When a (100)-oriented surface of Sb₄SeTe₅ in No. 44 (t_film = 8.7 Å) is calculated with WC (remark: doubtful: it includes the strain energy of another functional's geometry), the surface formation energy is 0.3 J/m2.
When Ga₄Co₃Mn in No. 123 is calculated with PET-OMat-S (machine-learned potential), the C44 is 92.39 GPa, the Poisson's ratio from the Hill-averaged bulk and shear moduli is 0.308, the longitudinal sound velocity v_l (polycrystalline) is 5.228 km s⁻¹, the transverse sound velocity v_t of the polycrystalline aggregate is 2.752 km s⁻¹ and the Debye temperature Θ_D from the average sound velocity is 396.4 K.
We ran HSE06 on a neutral Y-on-Mg antisite (site 1 of 3) in CaMg5Y4 in P4/mmm (40-atom cell) and found that its electronic density of states near the Fermi level (within about 0.4 eV) is 0.805 states/eV per atom.
When a (101)-oriented surface of Cr₂La₃N₆ in No. 139 (t_film = 3.7 Å) is calculated with r²SCAN, the electronic density of states near the Fermi level (within about 0.2 eV) is 0.195 states/eV per atom and the degree of spin polarisation around E_F is 100 %.